With r²SCAN, we obtain for Nb2O8Sr3 [R-3m, rhombohedral] a net moment of 0.00 μB per atom.
Calculations on Co4Ge3As [R3] with r²SCAN (remark: the magnetic order is undecided) yield a net moment of 0.08 μB per atom.
With r²SCAN, we obtain for PaV26 [Im-3m, cubic] (remark: the magnetic order is undecided) a net moment of 0.00 μB per atom.
With r²SCAN, we obtain for AlO47Si23Tc [P1, triclinic] a net moment of 0.03 μB per atom.
Calculations on AlRbTe2 [I4/mcm, tetragonal] with r²SCAN yield a net moment of 0.00 μB per atom.
Calculations on AsLa2O2SbZn2 [R3m, rhombohedral] with HSE yield a net moment of 0.00 μB per atom.
With r2SCAN+rVV10, we obtain for As2Cl9Rb2Tl [P-3m1, trigonal] a net moment of 0.00 μB per atom.
Calculations on CTe3Zr5 [C2/m, monoclinic] with r²SCAN yield a net moment of 0.00 μB per atom.